Simulation summary

At the RPBE on r2SCAN geometries level, the recoil ejection of Cl from the surface of amorphous HfO2 with 6.7 OH per nm², then modified (OH replaced by Cl: 1.7 per nm²) (kick along the outward normal to the Cl atom, which has 2 Cl-Hf bonds to the surface and lies 2.32 Å below the highest atom, 1.19 nm² cell at 0 K) (remark: not checked against measurements; a learned potential made the glass) shows a frozen-atom removal energy (to take neutral Cl far away with every atom frozen) of 5.22 eV.